aqueous cleavage of the Si-H bond of Si(OH)-H on an edge of a ten-atom cage cut from silicon and capped with H, as on a (100) face (a cluster model of silicon) by water (helped by NH3), 3 added explicit waters, c(etchant) = 1 mol/L, along the associative path | LC-ωPBE-D3(BJ)/SMD//B3LYP-D4 (remark: this method missed its lab check; no saddle was found, so a constrained structure stands in for it) | Gibbs energy at 25 °C of the second transition state, where the silicon–hydrogen bond breaks, referenced to infinitely separated reactants 75.8 kJ mol⁻¹
HF2⁻ attack, with NH4⁺, on the Si-Si bond of SiH-Si in water, at a corner site of a ten-atom Si cluster capped with H that models a Si(111) surface, associative reaction path, 1 M etchant as a preformed complex, 3 added explicit waters | LC-ωPBE-D3(BJ)/SMD//B3LYP-D4 (remark: this method missed its lab check; no saddle was found, so a constrained structure stands in for it) | ΔG(TS2, Si–Si cleavage) vs. separated reactants at 25 °C 140.8 kJ mol⁻¹